{"formula": "second transition state in the aqueous oxidation of the Si-Si bond of SiH(OH)-SiH2 in the ring SiH(OH)(SiH2)4 (a cluster model of amorphous silicon) by HO2⁻", "case": "3 further explicit waters, etchant at 1 mol/L, multistep oxidation; at this point: Si-O forms, Si-Si breaks, O-O breaks and H transfer", "xc": "B3LYP-D4/C-PCM", "Si-Si distance (bond to the leaving group) [Å]": 2.542, "magnitude of the imaginary frequency [cm-1]": 208}
{"formula": "transition state in the aqueous oxidation of the Si-Si bond of SiH3-SiH3 (a cluster model of silicon) by peracetic acid", "case": "3 further explicit waters, etchant at 1 mol/L, one-step oxidation; at this point: 2 Si-O bonds form, Si-Si breaks, O-O breaks and H transfer", "xc": "B3LYP-D4/C-PCM", "Si-Si distance (bond to the leaving group) [Å]": 2.431, "magnitude of the imaginary frequency [cm-1]": 519, "Si-O distance (forming bond) [Å]": 2.619, "angle between the forming bond and the bond to the leaving group [degrees]": 43}
{"formula": "second intermediate in the aqueous cleavage of the Si-Si bond of SiH-Si at a corner of a ten-atom cage cut from silicon and capped with H, as on a (111) face (a cluster model of silicon) by F⁻", "case": "3 further explicit waters, etchant at 1 mol/L, associative path; at this point: with the bond broken and a new group on the center", "xc": "B3LYP-D4/C-PCM", "Si-Si distance (bond to the leaving group) [Å]": 3.637, "Si-F distance (new bond) [Å]": 1.671, "angle between the new bond and the bond to the leaving group [degrees]": 170}
{"formula": "third transition state in the aqueous cleavage of the Si-Si bond of Si(AsH2)(SiH3)(OH)-SiH3 (a cluster model of silicon with arsenic) by HF2⁻", "case": "3 further explicit waters, etchant at 1 mol/L, associative path; at this point: 3 H transfers", "xc": "B3LYP-D4/C-PCM", "Si-Si distance (bond to the leaving group) [Å]": 4.052, "magnitude of the imaginary frequency [cm-1]": 366}
{"formula": "aqueous SiH-Si under the dimer of a nine-atom cage cut from Si(100) and capped with H", "case": "before any attack on the bond shown by the dash", "xc": "B3LYP-D4/C-PCM", "Si-Si distance (bond to the leaving group) [Å]": 2.353}
{"formula": "the second transition state in the aqueous oxidation of the Si-Si bond of SiH2(OH)-SiH2PH2 (a cluster model of phosphorus-doped silicon) by H2O2", "case": "3 further explicit waters, etchant at 1 mol/L, multistep oxidation; at this point: 2 H transfers", "xc": "B3LYP-D4/C-PCM", "Si-Si distance (bond to the leaving group) [Å]": 2.372, "magnitude of the imaginary frequency [cm-1]": 456}
{"formula": "the second transition state in the aqueous oxidation of the Si-Si bond of SiH2(OH)-SiH2PH2 (a cluster model of phosphorus-doped silicon) by peracetic acid", "case": "3 further explicit waters, etchant at 1 mol/L, multistep oxidation; at this point: Si-O forms, Si-Si breaks and O-O breaks", "xc": "B3LYP-D4/C-PCM", "Si-Si distance (bond to the leaving group) [Å]": 2.413, "magnitude of the imaginary frequency [cm-1]": 382}
{"formula": "second transition state in the aqueous cleavage of the Si-Si bond of Si(OH)3-SiH3 (a cluster model of silicon) by HF", "case": "4 further explicit waters, etchant at 1 mol/L, associative path; at this point: Si-Si breaks", "xc": "B3LYP-D4/C-PCM", "Si-Si distance (bond to the leaving group) [Å]": 3.265, "magnitude of the imaginary frequency [cm-1]": 98}
{"formula": "gas-phase Si2H6 activation by Pt(CH2CHCH2)2 through oxidative addition to yield Pt(CH2CHCH2)2(SiH3)2", "xc": "ωB97X-D3(BJ)", "Si-Si distance (broken bond, in the product) [Å]": 3.04, "Si-Si Mayer bond order (broken bond, in the product)": 0.19, "Pt-Si distance (new bond in the product) [Å]": 2.34, "Pt-Si Mayer bond order (new bond in the product)": 0.82, "Hirshfeld charge on the Pt in the product [e]": 0.32}
{"formula": "first transition state in the aqueous cleavage of the Si-Si bond of Si(OH)3-SiH3 (a cluster model of silicon) by NH2O⁻", "case": "3 further explicit waters, etchant at 1 mol/L, associative path; at this point: Si-O forms", "xc": "B3LYP-D4/C-PCM", "Si-Si distance (bond to the leaving group) [Å]": 2.332, "magnitude of the imaginary frequency [cm-1]": 82, "Si-O distance (forming bond) [Å]": 2.211, "angle between the forming bond and the bond to the leaving group [degrees]": 78}
{"formula": "first intermediate in the aqueous cleavage of the Si-Si bond of Si(SiH3)(OH)2-SiH3 (a cluster model of silicon) by NH3", "case": "3 further explicit waters, etchant at 1 mol/L, associative path; at this point: adduct", "xc": "B3LYP-D4/C-PCM", "Si-Si distance (bond to the leaving group) [Å]": 2.354, "Si-N distance (new bond) [Å]": 2.246, "angle between the new bond and the bond to the leaving group [degrees]": 84}
{"formula": "third transition state in the aqueous cleavage of the Si-Si bond of Si(OH)3-SiH3 (a cluster model of silicon) by HF", "case": "4 further explicit waters, etchant at 1 mol/L, associative path; at this point: H transfer", "xc": "B3LYP-D4/C-PCM", "Si-Si distance (bond to the leaving group) [Å]": 4.104, "magnitude of the imaginary frequency [cm-1]": 462}
{"formula": "first intermediate in the aqueous cleavage of the Si-Si bond of SiH3-SiH3 (a cluster model of silicon) by F⁻ with NH4⁺", "case": "3 further explicit waters, etchant at 1 mol/L, its parts already together, associative path; at this point: adduct", "xc": "B3LYP-D4/C-PCM", "Si-Si distance (bond to the leaving group) [Å]": 2.347, "Si-F distance (new bond) [Å]": 1.960, "angle between the new bond and the bond to the leaving group [degrees]": 90}
{"formula": "the first transition state in the aqueous oxidation of the Si-Si bond of SiH(OH)-Si on an edge of a ten-atom cage cut from silicon and capped with H, as on a (100) face (a cluster model of silicon) by H2O2", "case": "3 further explicit waters, etchant at 1 mol/L, multistep oxidation; at this point: Si-O forms and H transfer", "xc": "B3LYP-D4/C-PCM", "Si-Si distance (bond to the leaving group) [Å]": 2.354, "magnitude of the imaginary frequency [cm-1]": 340, "Si-O distance (forming bond) [Å]": 2.005, "angle between the forming bond and the bond to the leaving group [degrees]": 90}
{"formula": "gas-phase oxidative-addition TS for Co(CH2CHCH2)(CO)2 + Si2H6 → Co(CH2CHCH2)(SiH3)2(CO)2", "case": "singlet path", "xc": "ωB97X-D3(BJ)", "Si-Si distance (breaking bond) [Å]": 2.38, "Si-Si Mayer bond order (breaking bond)": 0.86, "Co-Si distance (shorter forming bond) [Å]": 2.72, "Co-Si Mayer bond order (shorter forming bond)": 0.20, "Co-Si distance (longer forming bond) [Å]": 2.84, "Co-Si Mayer bond order (longer forming bond)": 0.18}
{"formula": "second intermediate in the aqueous cleavage of the Si-Si bond of SiH2(OH)-SiH3 (a cluster model of silicon) by HF", "case": "3 further explicit waters, etchant at 1 mol/L, associative path; at this point: with the bond broken and a new group on the center", "xc": "B3LYP-D4/C-PCM", "Si-Si distance (bond to the leaving group) [Å]": 4.166, "Si-F distance (new bond) [Å]": 1.641, "angle between the new bond and the bond to the leaving group [degrees]": 95}
{"formula": "transition state in the aqueous cleavage of the Si-Si bond of SiH2(OH)-SiH2CH3 (a cluster model of carbon-doped silicon) by water", "case": "3 further explicit waters, in pure water, direct path with no adduct; at this point: Si-O forms, Si-Si breaks and 4 H transfers", "xc": "B3LYP-D4/C-PCM", "Si-Si distance (bond to the leaving group) [Å]": 3.241, "magnitude of the imaginary frequency [cm-1]": 103, "Si-O distance (forming bond) [Å]": 1.698, "angle between the forming bond and the bond to the leaving group [degrees]": 176}
{"formula": "second transition state in the aqueous cleavage of the Si-Si bond of Si(SiH3)F2-SiH3 (a cluster model of silicon) by HF", "case": "6 further explicit waters, etchant at 1 mol/L, associative path; at this point: Si-Si breaks", "xc": "B3LYP-D4/C-PCM", "Si-Si distance (bond to the leaving group) [Å]": 3.424, "magnitude of the imaginary frequency [cm-1]": 70}
{"formula": "the third transition state in the aqueous oxidation of the Si-Si bond of Si(SiH3)3-SiH3 (a cluster model of silicon) by HO2⁻", "case": "3 further explicit waters, etchant at 1 mol/L, multistep oxidation; at this point: Si-O forms, O-O breaks and H transfer", "xc": "B3LYP-D4/C-PCM", "Si-Si distance (bond to the leaving group) [Å]": 3.225, "magnitude of the imaginary frequency [cm-1]": 51, "Si-O distance (forming bond) [Å]": 3.018, "angle between the forming bond and the bond to the leaving group [degrees]": 32}
{"formula": "gaseous Si(SiH3)F3", "case": "name: trifluoro(silyl)silane", "xc": "ωB97X-D3(BJ)", "Si-Si distance [Å]": 2.320, "Si-F distance (center to ligand) [Å]": 1.588, "F-Si-F angle (at the central atom) [degrees]": 107, "F-Si-Si angle (at the central atom) [degrees]": 112}
{"formula": "the first intermediate in the aqueous cleavage of the Si-Si bond of SiH2(OH)-SiH2OH (a cluster model of silicon) by OH⁻", "case": "3 further explicit waters, etchant at 1 mol/L, associative path; at this point: adduct", "xc": "B3LYP-D4/C-PCM", "Si-Si distance (bond to the leaving group) [Å]": 2.353}
{"formula": "first transition state in the aqueous oxidation of the Si-Si bond of Si(SiH3)2(OH)-SiH3 (a cluster model of silicon) by peracetic acid", "case": "3 further explicit waters, etchant at 1 mol/L, multistep oxidation; at this point: Si-O forms", "xc": "B3LYP-D4/C-PCM", "Si-Si distance (bond to the leaving group) [Å]": 2.402, "magnitude of the imaginary frequency [cm-1]": 57, "Si-O distance (forming bond) [Å]": 2.205, "angle between the forming bond and the bond to the leaving group [degrees]": 173}
{"formula": "intermediate in the aqueous oxidation of the Si-Si bond of SiF2-Si on an edge of a ten-atom cage cut from silicon and capped with H, as on a (100) face (a cluster model of silicon) by peracetic acid", "case": "3 further explicit waters, etchant at 1 mol/L, multistep oxidation; at this point: adduct", "xc": "B3LYP-D4/C-PCM", "Si-Si distance (bond to the leaving group) [Å]": 2.352, "Si-O distance (new bond) [Å]": 1.881, "angle between the new bond and the bond to the leaving group [degrees]": 94}
{"formula": "gas-phase oxidative-addition TS for Ru(CO)4 + Si2H6 → Ru(SiH3)2(CO)4", "case": "singlet path", "xc": "ωB97X-D3(BJ)", "Si-Si distance (breaking bond) [Å]": 2.37, "Si-Si Mayer bond order (breaking bond)": 0.81, "Ru-Si distance (shorter forming bond) [Å]": 2.75, "Ru-Si Mayer bond order (shorter forming bond)": 0.30, "Ru-Si distance (longer forming bond) [Å]": 2.91, "Ru-Si Mayer bond order (longer forming bond)": 0.22}
{"formula": "gas-phase oxidative addition Ru(PhEt) + Si2H6 → Ru(PhEt)(SiH3)2", "case": "PhEt: ethylbenzene", "xc": "ωB97X-D3(BJ)", "Si-Si distance (reacting bond in the second reactant) [Å]": 2.33, "Si-Si Mayer bond order (reacting bond in the second reactant)": 0.95, "Hirshfeld charge on the Si at the reaction site in the second reactant [e]": 0.2}
{"formula": "intermediate in the aqueous cleavage of the Si-Si bond of Si(OH)3-SiH2BH3⁻ (a cluster model of boron-doped silicon) by F⁻", "case": "3 further explicit waters, etchant at 1 mol/L, associative path; at this point: adduct", "xc": "B3LYP-D4/C-PCM", "remark": "continuum solvation is poor at so high a charge", "Si-Si distance (bond to the leaving group) [Å]": 2.355, "Si-F distance (new bond) [Å]": 1.807, "angle between the new bond and the bond to the leaving group [degrees]": 89}
{"formula": "reactant complex for gas-phase oxidative addition of Si2H6 to Ni(CO)3 to give Ni(SiH3)2(CO)3", "case": "singlet", "xc": "ωB97X-D3(BJ)", "Si-Si distance (bond that the reaction breaks) [Å]": 2.32, "Si-Si Mayer bond order (bond that the reaction breaks)": 0.93, "Ni-Si distance (shorter bond that the reaction forms) [Å]": 2.51, "Ni-Si Mayer bond order (shorter bond that the reaction forms)": 0.39, "Ni-Si distance (longer bond that the reaction forms) [Å]": 3.50, "Ni-Si Mayer bond order (longer bond that the reaction forms)": 0.05}
{"formula": "second transition state in the aqueous cleavage of the Si-Si bond of SiH2(OH)-Si(SiH3)(GeH3)2 (a cluster model of SiGe) by F⁻", "case": "3 further explicit waters, etchant at 1 mol/L, associative path; at this point: Si-Si breaks", "xc": "B3LYP-D4/C-PCM", "Si-Si distance (bond to the leaving group) [Å]": 2.705, "magnitude of the imaginary frequency [cm-1]": 91}
{"formula": "third transition state in the aqueous cleavage of the Si-Si bond of Si(OH)F-Si on an edge of a ten-atom cage cut from silicon and capped with H, as on a (100) face (a cluster model of silicon) by OH⁻", "case": "3 further explicit waters, etchant at 1 mol/L, associative path; at this point: H transfer", "xc": "B3LYP-D4/C-PCM", "Si-Si distance (bond to the leaving group) [Å]": 4.227, "magnitude of the imaginary frequency [cm-1]": 1281}
{"formula": "intermediate in the aqueous cleavage of the Si-Si bond of SiH(SiH3)2-SiH3 (a cluster model of silicon) by two HF", "case": "3 further explicit waters, etchant at 1 mol/L, its parts already together, associative path; at this point: adduct", "xc": "B3LYP-D4/C-PCM", "Si-Si distance (bond to the leaving group) [Å]": 2.344, "Si-F distance (new bond) [Å]": 1.777, "angle between the new bond and the bond to the leaving group [degrees]": 95}
{"formula": "second transition state in the aqueous oxidation of the Si-Si bond of SiH(OH)2-SiH3 (a cluster model of silicon) by HO2⁻", "case": "3 further explicit waters, etchant at 1 mol/L, multistep oxidation; at this point: Si-O forms, Si-Si breaks, O-O breaks and H transfer", "xc": "B3LYP-D4/C-PCM", "Si-Si distance (bond to the leaving group) [Å]": 2.439, "magnitude of the imaginary frequency [cm-1]": 395}
{"formula": "intermediate in the aqueous cleavage of the Si-Si bond of SiH(GeH3)(SiH3)-SiH3 (a cluster model of SiGe) by HF2⁻", "case": "3 further explicit waters, etchant at 1 mol/L, associative path; at this point: adduct", "xc": "B3LYP-D4/C-PCM", "Si-Si distance (bond to the leaving group) [Å]": 2.339, "Si-F distance (new bond) [Å]": 1.851, "angle between the new bond and the bond to the leaving group [degrees]": 94}